Computed values

AM05 predicts that BiAlO₃ [C2/m] (+2% (001) biaxial strain) has an effective mass of electrons of 0.80 mₑ.

WC gives Al₂PbCaO₅ [Cm] an effective mass of electrons of 0.43 mₑ.

r2SCAN+D3(BJ) predicts that Sc₂Si₄O₁₁ [P1̄] (under 1.5 GPa pressure) has an effective mass of electrons of 1.58 mₑ.

r²SCAN predicts that Fe₂Sr₂NaN₃ [C2/c] (uniaxial [100] strain of -4.5%, laterally clamped) has an effective mass of electrons of 1.52 mₑ.